DFT results

Calculations on Ti₃NbRu₂ [P4/mmm] with r2SCAN meta-GGA yield an elastic constant C33 of 263.1 GPa, an elastic constant C44 of 84.03 GPa, a Poisson's ratio (Hill average) of 0.303, a longitudinal speed of sound in a polycrystal of 6.175 km/s, a transverse speed of sound in a polycrystal of 3.283 km/s and an elastic Debye temperature of 438.8 K.
Calculations on CaZrSeO₆ [P312] (constrained to the CaZrTeO₆ lattice) with BEEF-vdW yield an elastic constant C33 of 84.41 GPa, an elastic constant C44 of 25.47 GPa, a Poisson's ratio (Hill average) of 0.269, a longitudinal speed of sound in a polycrystal of 5.558 km/s, a transverse speed of sound in a polycrystal of 3.124 km/s and an elastic Debye temperature of 426.3 K.
Calculations on LiCuSO₄ [I4̄] with DFT (PBEsol) yield an elastic constant C33 of 80.58 GPa, an elastic constant C44 of 20.13 GPa, a Poisson's ratio (Hill average) of 0.379, a longitudinal speed of sound in a polycrystal of 4.769 km/s, a transverse speed of sound in a polycrystal of 2.102 km/s and an elastic Debye temperature of 308.3 K.
With r2SCAN meta-GGA, we obtain for BaZrS3 [I4/mcm] an elastic constant C33 of 155.4 GPa, an elastic constant C44 of 25.89 GPa, a Poisson's ratio (Hill average) of 0.296, a longitudinal speed of sound in a polycrystal of 5.357 km/s, a transverse speed of sound in a polycrystal of 2.885 km/s and an elastic Debye temperature of 327.7 K.
Calculations on IrAgNi₂Al₄ [I4mm] with r2SCAN meta-GGA yield an elastic constant C33 of 199.6 GPa, an elastic constant C44 of 103.3 GPa, a Poisson's ratio (Hill average) of 0.345, a longitudinal speed of sound in a polycrystal of 5.458 km/s, a transverse speed of sound in a polycrystal of 2.658 km/s and an elastic Debye temperature of 374.9 K.
Calculations on Pd5SnP [P4/mmm] with r2SCAN meta-GGA yield an elastic constant C33 of 243.8 GPa, an elastic constant C44 of 40.73 GPa, a Poisson's ratio (Hill average) of 0.379, a longitudinal speed of sound in a polycrystal of 4.747 km/s, a transverse speed of sound in a polycrystal of 2.095 km/s and an elastic Debye temperature of 281.5 K.
Calculations on Ta₂Mo₃ [I4/mmm] with HSEsol yield an elastic constant C33 of 468.2 GPa, an elastic constant C44 of 73.44 GPa, a Poisson's ratio (Hill average) of 0.331, a longitudinal speed of sound in a polycrystal of 5.451 km/s, a transverse speed of sound in a polycrystal of 2.739 km/s and an elastic Debye temperature of 362.9 K.
Calculations on RhAu₃Cu₄ [I4/mmm] with HISS yield an elastic constant C33 of 158.6 GPa, an elastic constant C44 of 82.65 GPa, a Poisson's ratio (Hill average) of 0.367, a longitudinal speed of sound in a polycrystal of 3.902 km/s, a transverse speed of sound in a polycrystal of 1.787 km/s and an elastic Debye temperature of 247.7 K.